Q: What does HSE06+D3 give for NbTaO2I4 (Cm, monoclinic)?
A: The mean separation ⟨d⟩ between tantalum and its 2 closest neighbors is 1.928 Å and the mean separation ⟨d⟩ between niobium and its 2 closest neighbors is 1.928 Å.